Q: What does RPBE ΔSCF on r2SCAN+rVV10 geometries give for a surface Co atom (bonded to 9 Co, and to Cl of the adsorbate; 0.1 Å above the adsorbate-free surface's top heavy atom; one of 5 alike) beside the adsorbed product of the step AlCl3 → AlCl2* + Cl* on pristine Co(0001) (adsorbate coverage of 1.19 per nm²) (remark: its lab check passed, but had no case like this; the product may have lower forms; about the mean of a spin-split line)?
A: The core-level Co 2p3/2 binding-energy shift (relative to the substrate's own line) is -0.22 eV.